Within HSE06, the (Ti_Hf + Mg_Hf) complex in baddeleyite-type HfO2 (total magnetic moment 1 μB for q = -1 and 0 μB for q = -2) (remark: one charge is never the lowest (negative U); from an extrapolated curve; such barriers missed their lab check, and real ones can be far lower) is found to have a Marcus capture barrier (electron capture at charge -1) of 2.34 eV. Within HISS, a N_i center in monoclinic ZrO2 (space group P2_1/c, No. 14) (total magnetic moment 1 μB for q = -2 and 0 μB for q = -3) (remark: one charge is never the lowest (negative U); the carrier changes its orbital on the way; the host also self-traps holes; such barriers missed their lab check, and real ones can be far lower) is found to have a Marcus capture barrier (hole capture at charge -3) of 0.39 eV. The (V_Si + B_C) complex in 4H-SiC (space group P6_3mc, No. 186) (h site of Si, k site of C, net magnetization 1 μB in the +2 charge state and 0 μB in the +1 charge state, +1 charge state in a metastable structure) was studied in HISS (remark: it has rearranged away from the named sites; a lower state was found; one charge is never the lowest (negative U); the same atoms are lower as another defect; other motions may carry the capture; the carrier moves to other atoms on the way, and a lower barrier may exist; such barriers missed their lab check, and real ones can be far lower), where its Marcus capture barrier (hole capture at charge +1) equals 0.93 eV. Within HISS, Sc on Ce's site in ceria (CeO2) (space group Fm-3m) (net spin 3 μB at charge +2 and 2 μB at charge +1) (remark: the same atoms are lower as another defect; the carrier changes its orbital on the way; a real capture probably passes through an excited state; such barriers missed their lab check, and real ones can be far lower) is found to have a Marcus capture barrier (electron capture at charge +2) of 0.77 eV, a classical capture barrier from the configuration-coordinate curves (hole capture at charge +1) of 0.00 eV and a Marcus capture barrier (hole capture at charge +1) of 0.00 eV. Within r²SCAN, a Mo_Ga center in β-Ga2O3 (at the Ga site with 6 O neighbors (average distance 2.00 Å), spin moment 2 μB in the +1 charge state and 3 μB in the 0 charge state) (remark: the host also self-traps holes; such barriers missed their lab check, and real ones can be far lower) is found to have a Marcus capture barrier (hole capture at charge 0) of 0.61 eV. Within HSE06, the (V_Al + Zn_Al) complex in wurtzite AlN (total magnetic moment 3 μB for q = -1 and 2 μB for q = -2) (remark: the spin is unsure; the pair isn't bound at some charges; such barriers missed their lab check, and real ones can be far lower) is found to have a Marcus capture barrier (hole capture at charge -2) of 1.14 eV. Within HISS, the (Sn_Ge + N_Ge) complex in diamond-cubic Ge (total magnetic moment 1 μB for q = 0 and 0 μB for q = -1) (remark: other motions may carry the capture; the carrier moves to other atoms on the way, and a lower barrier may exist; one vibration describes it poorly; such barriers missed their lab check, and real ones can be far lower) is found to have a Marcus capture barrier (electron capture at charge 0) of 0.03 eV. Within HISS, Ge on La's site in hexagonal La2O3 (space group P-3m1) (net spin 0 μB at charge -1 and 1 μB at charge -2) (remark: one charge is never the lowest (negative U); one vibration describes it poorly; the host also self-traps holes; from an extrapolated curve; such barriers missed their lab check, and real ones can be far lower) is found to have a Marcus capture barrier (hole capture at charge -2) of 1.30 eV. A V_Al center in rhombohedral LaAlO3 (net spin moment: 2 μB for charge +1, 1 μB for charge 0, metastable defect configuration for charge 0) was studied in DD-r2SCAN (remark: the same atoms are lower as another defect; the carrier changes its orbital on the way; such barriers missed their lab check, and real ones can be far lower), where its Marcus capture barrier (electron capture at charge +1) equals 2.49 eV and its Marcus capture barrier (hole capture at charge 0) equals 0.00 eV. An Au_Zn center in sphalerite ZnSe (total magnetic moment 1 μB for q = 0 and 0 μB for q = -1) was studied in DD-r2SCAN (remark: such barriers missed their lab check, and real ones can be far lower), where its Marcus capture barrier (hole capture at charge -1) equals 0.47 eV. S on O's site next to interstitial H in alpha-quartz SiO2 (space group P3221) (net spin 1 μB at charge 0 and 0 μB at charge -1, in a metastable form at charge -1) was studied in HSE06 (remark: one charge is never the lowest (negative U); the carrier moves to other atoms on the way, and a lower barrier may exist; one vibration describes it poorly; such barriers missed their lab check, and real ones can be far lower), where its Marcus capture barrier (hole capture at charge -1) equals 0.48 eV. Within HSE06, an Ir_Ti center in rutile (TiO2) (total magnetic moment 0 μB for q = -1 and 1 μB for q = -2) (remark: depends on the cell's size; the host also self-traps holes; from an extrapolated curve; such barriers missed their lab check, and real ones can be far lower) is found to have a Marcus capture barrier (hole capture at charge -2) of 1.47 eV.